Computed values

According to DFT (r2SCAN), tetragonal ZnYPO [P4/nmm] has a lattice thermal conductivity in its best direction at 300 K by the Boltzmann equation in r2SCAN of 9.65 W/(m K) and a rise in the lattice thermal conductivity in r2SCAN at 300 K with one isotope of each element of 1.42 %. At the DFT (r2SCAN) level, delafossite ScAgO2 shows a lattice thermal conductivity in its best direction at 300 K by the Boltzmann equation in r2SCAN of 28.92 W/(m K) and a share of the lattice thermal conductivity in r2SCAN at 300 K that is left in grains of 50 nm of 50.9 %. According to DFT (r2SCAN), orthorhombic indium vanadate has a lattice thermal conductivity in its best direction at 300 K by the Boltzmann equation in r2SCAN of 14.84 W/(m K). According to DFT (r2SCAN), BaBi2O6 [P-31m] has a lattice thermal conductivity in its best direction at 300 K by the Boltzmann equation in r2SCAN of 4.95 W/(m K). At the r²SCAN+rVV10 level, orthorhombic InSiP [Imm2] shows a lattice thermal conductivity in its best direction at 300 K by the Boltzmann equation in r2SCAN of 37.03 W/(m K). According to DFT (r2SCAN), brownmillerite GaScSr2O5 has a lattice thermal conductivity in its best direction at 300 K by the Boltzmann equation in r2SCAN of 3.14 W/(m K). According to DFT (r2SCAN), geikielite (magnesium titanate) [R-3] has a lattice thermal conductivity in its best direction at 300 K by the Boltzmann equation in r2SCAN of 12.29 W/(m K) and a rise in the lattice thermal conductivity in r2SCAN at 300 K with one isotope of each element of 1.13 %. At the r²SCAN+rVV10 level, rhombohedral ordered CdSe0.5S0.5 [R3m] shows a lattice thermal conductivity in its best direction at 300 K by the Boltzmann equation in r2SCAN of 6.01 W/(m K). According to DFT (r2SCAN), ilmenite-type cadmium metagermanate has a lattice thermal conductivity in its best direction at 300 K by the Boltzmann equation in r2SCAN of 9.62 W/(m K). According to DFT (r2SCAN), La2HfO5 [Pnma] has a lattice thermal conductivity in its best direction at 300 K by the Boltzmann equation in r2SCAN of 2.22 W/(m K). According to r²SCAN+rVV10, chalcopyrite copper aluminum ditelluride has a lattice thermal conductivity in its best direction at 300 K by the Boltzmann equation in r2SCAN of 11.10 W/(m K). At the r²SCAN+rVV10 level, orthorhombic VCu3Te2S2 [Cmm2] shows a lattice thermal conductivity in its best direction at 300 K by the Boltzmann equation in r2SCAN of 9.14 W/(m K).